Simulation summary

V2SiO4 [Fd-3m, cubic], (100) slab | r2SCAN+U | surface energy σ 1.8 J/m^2
Zn2AsN3 [Cmc2_1, orthorhombic] | r²SCAN | electronic dielectric permittivity εel (r2SCAN meta-GGA) 5.76